DFT results

1. gaseous Mg(NHMe)(NEtMe), name: (ethylmethylamido)(methylamido)magnesium: ωB97M-V//ωB97X-D3(BJ) Mg 3s AO contribution to the excess-electron MO (optimized anion) 52 %, N 2p AO contribution to the excess-electron MO (optimized anion) 5 %, N 2s AO contribution to the excess-electron MO (optimized anion) 5 %, fraction of the excess-electron orbital not spanned by the occupied free-atom shells at the anion equilibrium geometry 35 %, rms radius of the added electron's orbital at the anion equilibrium geometry 2.6 Å